Calculated properties

amorphous InGaO_x (In/Ga = 1/2), O atom (neighbours Ga at 1.85 Å (which has 4 O), In at 2.17 Å (6 O), Ga at 2.21 Å (5 O), In at 2.28 Å (6 O); 3.78 Å from the defect) at an O vacancy holding one H (charge +1; as H on metal; the missing O was bonded to 3 Ga; nearest metals Ga at 1.9 Å, Ga at 2.3 Å, Ga at 2.7 Å, Ga at 2.9 Å and Ga at 2.9 Å)
functional: HSE06 ΔSCF on r²SCAN geometries
remark: not checked against measurements; a learned potential made the glass; without the cell's charged background, about 0.2 eV higher per unit of positive charge
O 1s core-level binding energy shift relative to the O average in the defect-free film: -0.13 eV

α-aluminum oxide, complex formed by substitutional Ga on the Al site and substitutional Mg on the Al site, charge +1, spin 1, about C1 symmetry, nucleus: O with 4 Al at 1.87 to 2.01 Å, 2.5 Å from the atom with the most spin
functional: DFT-HSE06
¹⁷O Fermi contact term: -7.76 MHz
anisotropic ¹⁷O hyperfine coupling constant b (A∥ = a + 2b): -10.6 MHz
¹⁷O quadrupole coupling constant: -1.01 MHz
asymmetry parameter of the electric-field-gradient (EFG) tensor: 0.69
site spin magnetisation (Voronoi-cell integration): 0.120 electrons
s-orbital spin population in the atom's PAW sphere: 0.003 electrons

cleavage of AlH2I* into AlHI* and H* on the Al/Cu-terminated (101) surface of θ-phase CuAl2
functional: rev-vdW-DF2
remark: this method puts whole depositions too far uphill
energy change of the surface reaction, each species adsorbed on its own: -0.15 eV

Ge(110):H with one H on every top-layer Ge atom, after uptake of 1.5 HCl per nm², reaction HCl(g) → HCl(surface, split or whole), simulation cell with a 1.36 nm² cross-section parallel to the surface
functional: rev-vdW-DF2//r²SCAN+rVV10
remark: r2SCAN+rVV10 missed its lab check on metals; a rebuilt layer, which a real surface needn't reach
average reaction energy from zero to this coverage: -0.27 eV
incremental reaction energy, averaged from 0.7 per nm² up to this coverage: -0.39 eV

alpha-quartz germania, complex formed by substitutional P on the Ge site and substitutional Y on the Ge site, energetically preferred configuration in each charge state
functional: DFT-r2SCAN
remark: not checked against measurements
V_rel (q = 0): 14.9 Å3
strain derivative of the formation energy in charge state 0 under tensile biaxial strain in the (001) plane: -61 meV/%
strain derivative of the defect formation energy for uniaxial stress along [100] (tensile strain positive), charge state 0, minimum over defect orientations: -56 meV/%
maximum ∂E_form/∂ε over orientations, uniaxial tension along [100] with lateral relaxation, charge state 0: 44 meV/%

rhombohedral perovskite LAO, vanadium at an interstitial site, at the lowest point of the migration energy curve
functional: DFT-PBEsol
remark: rough, as the host's stress is far from linear; a rival form or path lies close; not checked against measurements
Ω_rel for q = +2 with EF at the valence-band maximum: 18.7 Å3
Ω_rel for q = +2 with EF at the conduction-band minimum: 16.4 Å3

fluorinated m-HfO2(-111) at a coverage of 18.3 F atoms nm⁻², C atom (bonded to 2 F and C; one of 2 alike) of intact adsorbed hexafluorobutadiene, adsorbed at a surface density of 0.76 × 10¹⁴ per cm²
functional: r²SCAN ΔSCF on r²SCAN+rVV10 geometries
remark: its lab check passed, but had no case like this; the surface is metastable, as it has a lower form
C 1s BE (vs. E_vac of the adsorbate-free surface, one-point calibration to experiment): 295.63 eV

hydroxylated (101) face of α-cristobalite SiO2 with 4.9 OH nm⁻² present as single silanols, band of the Hf-O stretch of OH bonded to Hf (mixed with the bend of OH bonded to Hf; the 3rd highest in wavenumber of 3 such; 2 modes per cell) at the reacting site before the step Hf-O-H* + ZnEt2 → Hf-O-ZnEt* + C2H6 (earlier: HfCl4 binds at O-H and loses Cl as HCl, then H2O replaces the grafted group's Cl with OH, releasing HCl (three times)), cell covering 1.6 square nanometres
functional: DFT-PBEsol
remark: not checked against measurements; rough, from few k-points
IIR per cell (in-plane, x + y): 420 km/mol

the third transition state in the aqueous cleavage of the Sc-O bond of Sc(OH)2(H2O)-OSi(OH)3 (a cluster model of a silicate of Sc) by H3PO4, 3 further explicit waters, etchant at 1 mol/L, a path on which the metal first binds the new group; at this point: Sc-O breaks
functional: B3LYP-D4/C-PCM
internuclear distance of the scissile Sc–O bond to the leaving group: 3.172 Å
imaginary frequency magnitude: 56 1/cm

parallel bilayer of CdCl2 on GaSe in AbbA AbC stacking, stacking sequence read from the bottom up, capital letters denote anions, lattice-matched by strain
functional: HSE06-D3(BJ) on r²SCAN+rVV10 geometries
remark: not checked against measurements
potential step ΔV (upper minus lower vacuum): 26.0 mV

fragmentation of adsorbed AlH(CH3)Cl into AlHCl and CH3 adspecies on Al-terminated Ni2Al3(10-11)
functional: optB88-vdW//rev-vdW-DF2
remark: this method puts whole depositions too far uphill
energy change of the surface reaction, each species adsorbed on its own: 0.13 eV

3C-SiC (F-43m), Ir on Si's site, charge +1
functional: HSE06 (partly with r²SCAN force constants) + T-matrix
remark: not checked against measurements; the defect's scattering is probably a little low; a charged defect's resonance can depend on the cell's size; from a small supercell, whose images affect the defect strongly
frequency of the lowest phonon-scattering resonance, sharp or broad, determined from scattering phase shifts: 3.5 THz